Computed values

A Ru-on-Ti substitution (Ru_Ti) in tetragonal strontium titanium oxide (charge +1, spin 3/2, about C1 symmetry, nucleus: Sr with 12 O at 2.66 to 2.85 Å, 3.4 Å from the atom with the most spin, mean of 3 alike) was studied in r2SCAN on HSE06 geometries (remark: some of the distortion may be the host's own), where its nuclear quadrupole coupling constant of ⁸⁷Sr equals 4.77 MHz and its Voronoi spin population of the atom equals 0.002 electrons.